compound; system; method; remark; result
C vacancy with added 2 H near the interface of nitrided SiO2 on the polar faces of 4H-SiC; interface 1, nitrided SiO2 against the Si face ((0001)) of 4H-SiC, 3.8 Å into the 4H-SiC; DFT-r2SCAN; "one site in one model; not checked against measurements"; ΔE_rxn of passivation by atom exchange with molecular H2 (< 0 if exothermic, mid-gap Fermi level in 4H-SiC) -0.29 eV
Si vacancy with added 3 H near the interface of HfO2/SiO2 on Si0.75Ge0.25(001) strained to Si; interface 1 (upper (001) face of Si0.75Ge0.25 under SiO2), 3.1 Å into Si0.75Ge0.25; HISS; "one site in one model; a nearby site is lower; a lower state of another sort isn't counted; not checked against measurements"; passivation energy referenced to molecular H2 (negative = exothermic, E_F at mid-gap of Si0.75Ge0.25) -3.02 eV
oxygen vacancy with H added, close to the interface between Al2O3 and As-terminated In0.5Ga0.5As(001); a-Al2O3, 5.2 Å from interface 1 = upper As-terminated In0.5Ga0.5As(001) surface in contact with Al2O3; DFT-HSE06; "one site in one model; a lower structure may be missing; not checked against measurements"; passivation energy referenced to molecular H2 (negative = exothermic, E_F at mid-gap of In0.5Ga0.5As) -0.44 eV
oxygen vacancy with incorporated hydrogen near the interface between amorphous SiO2 and the amorphous InGaZnO4 beneath it; at a depth of 6.4 Å in amorphous InGaZnO4 from interface 1; HISS; "one site in one model; the defect moves or rebonds away from this site; a lower structure may be missing; the passivant doesn't stay bonded at the defect; includes a wider rearrangement of the stack; an unsure charge correction; its depth differs with its charge; not checked against measurements"; reaction energy of passivation with H2 as the atomic reservoir, E_F at midgap of amorphous InGaZnO4 (negative if exothermic) -1.79 eV
dangling bond on oxygen bridging two hafnium atoms, with hydrogen introduced, near the interface of an amorphous HfO2 film on a single layer of WS2; at a depth of 1.4 Å in amorphous HfO2 from interface 2; HSE06+D3(BJ); "one site in one model; a lower structure may be missing; not checked against measurements"; passivation ΔE referenced to molecular H2, midgap Fermi level of single-layer WS2, negative if exothermic -2.02 eV
a Si vacancy with added H near the interface of Si3N4 on Si(001); 1.2 Å into the Si from interface 1; HISS; "one site in one model; includes a wider rearrangement of the stack; the carrier is trapped on other atoms nearby; not checked against measurements"; passivation energy relative to H2 molecules (negative if exothermic) with the Fermi level at Si midgap -1.88 eV
O vacancy with added 2 H near the interface of SiO2 on Si(001) (model 2); at a depth of 0.2 Å in amorphous SiO2 from interface 1; HISS; "one site in one model; not checked against measurements"; passivation energy relative to H2 molecules (negative if exothermic) with the Fermi level at Si midgap -1.39 eV
oxygen vacancy with incorporated hydrogen near the interface between amorphous HfO2 and the amorphous SiO2 beneath it; at a depth of 5.5 Å in amorphous SiO2 from interface 1; HISS; "one site in one model; not checked against measurements"; reaction energy of passivation with H2 as the atomic reservoir, E_F at midgap of amorphous HfO2 (negative if exothermic) 0.14 eV
V_O carrying 2 extra H atoms near the Si4O5N2/Si(001) heterointerface; at a depth of 4.7 Å in amorphous Si4O5N2 from interface 1; DFT-r2SCAN; "one site in one model; its depth differs with its charge; not checked against measurements"; passivation energy relative to H2 molecules (negative if exothermic) with the Fermi level at Si midgap -2.63 eV